Calculated properties

Task: estimate the DFT-r2SCAN result for an O atom (bonded to 1 In, 1 Ga and 1 Zn; 3.79 Å from the defect) at an O vacancy holding one H (charge +1; as H on metal; the missing O was bonded to 2 In and 1 Ga; nearest metals Ga at 1.9 Å, In at 2.1 Å, In at 2.7 Å, In at 3.5 Å and In at 3.6 Å) in InGaZnO₄ (amorphous) (remark: such values missed their lab check; a learned potential made the glass).
Answer: ¹⁷O quadrupolar coupling constant C_Q 4.77 MHz and EFG asymmetry parameter η 0.47

Task: estimate the DFT-r2SCAN result for an O atom (bonded to 3 In and 1 Zn; 3.30 Å from the defect) at an O vacancy (charge +2; the missing O was bonded to 3 In and 1 Ga; nearest metals Ga at 1.6 Å, In at 2.1 Å, In at 2.5 Å, In at 2.8 Å and In at 3.3 Å) in amorphous 4:1:1 indium-gallium-zinc oxide (remark: such values missed their lab check; a learned potential made the glass).
Answer: ¹⁷O quadrupolar coupling constant C_Q 2.09 MHz and EFG asymmetry parameter η 0.78

Q: What does DFT-r2SCAN give for an O atom (bonded to 2 In, 1 Ga and 1 Zn; 3.94 Å from the defect) at an O vacancy (charge +2; the missing O was bonded to 1 In and 2 Ga; nearest metals In at 2.0 Å, Ga at 2.6 Å, Ga at 2.7 Å, Zn at 3.1 Å and Zn at 3.3 Å) in amorphous 2:1:1 indium-gallium-zinc oxide (remark: such values missed their lab check; a learned potential made the glass)?
A: The ¹⁷O quadrupolar coupling constant C_Q is 2.06 MHz and the EFG asymmetry parameter η is 0.82.

Task: estimate the DFT-r2SCAN result for an O atom (bonded to 3 In and 1 Ga; 3.45 Å from the defect) at an O vacancy holding one H (charge -1; as H on metal; the missing O was bonded to 1 Ga and 2 Zn; nearest metals Zn at 1.6 Å, Zn at 1.9 Å, Ga at 2.0 Å, Zn at 2.9 Å and Ga at 3.3 Å) in amorphous 1:1:2 indium-gallium-zinc oxide (remark: such values missed their lab check; a learned potential made the glass; it may ionize in a larger cell; metals trap two of the electrons, and in HSE06 such forms are almost never as stable as charge +1).
Answer: ¹⁷O quadrupolar coupling constant C_Q 2.98 MHz and EFG asymmetry parameter η 0.31